Computed values

ordered Cd₀.₅Zn₀.₅Se₀.₅Te₀.₅ (space group R3m), neutral Cd-on-Zn antisite defect, 28 atoms/cell | LDA | theoretical largest eigenvalue gap in the neighborhood of the Fermi level 0.445 eV | theoretical occupied-unoccupied gap 0.445 eV